Simulation summary

Fe13Mn3 (space group No. 123), +1.5% biaxial strain in the (001) plane, other dimensions held by GGA-PBEsol => average nearest-neighbor distance ⟨dNN⟩ 2.428 Å, smallest first-neighbour distance of iron 2.424 Å, distance from Fe to its farthest first-shell neighbor 2.441 Å
HfZrO4 (space group P-4m2), on the lattice of HfTiO4 by GGA-PBEsol => average nearest-neighbor distance ⟨dNN⟩ 2.047 Å, mean bond length between the Zr site and its 4 nearest neighbours 2.053 Å
ordered Sn0.5Ge0.5S, atomically thin sheet, on the lattice of SnGeSe2 by rev-vdW-DF2 => average nearest-neighbor distance ⟨dNN⟩ 2.500 Å, height difference Δz between the highest and lowest atoms 8.081 Å, mean bond length between the S site and its 3 nearest neighbours 2.595 Å
NbW2MoS8 (space group No. 25), +3% biaxial strain in the (010) plane, other dimensions held by r2SCAN+D3(BJ) => average nearest-neighbor distance ⟨dNN⟩ 2.434 Å, smallest first-neighbour distance of sulfur 2.421 Å, distance from S to its farthest first-shell neighbor 2.475 Å
MnCd3 (space group No. 123), +0.75% shear strain between [100] and [001] by GGA-PBE => average nearest-neighbor distance ⟨dNN⟩ 2.987 Å, smallest first-neighbour distance of manganese 2.987 Å, distance from Mn to its farthest first-shell neighbor 3.139 Å
Sc2In2AlGaN6 (space group Pm), +1% biaxial strain in the (010) plane, other dimensions held by GGA-PBE => average nearest-neighbor distance ⟨dNN⟩ 2.193 Å, smallest first-neighbour distance of scandium 2.194 Å, distance from Sc to its farthest first-shell neighbor 2.393 Å
TiPtS2Te2, atomically thin sheet by GGA-PBE => average nearest-neighbor distance ⟨dNN⟩ 2.479 Å, height difference Δz between the highest and lowest atoms 3.333 Å, unit cell dimension a 3.684 Å, lattice parameter b 6.070 Å, mean bond length between the Ti site and its 6 nearest neighbours 2.619 Å
TiSi2O6 (space group No. 21), +4.5% shear strain between [001] and [100] by GGA-PBE => average nearest-neighbor distance ⟨dNN⟩ 1.659 Å, smallest first-neighbour distance of titanium 1.813 Å, distance from Ti to its farthest first-shell neighbor 1.825 Å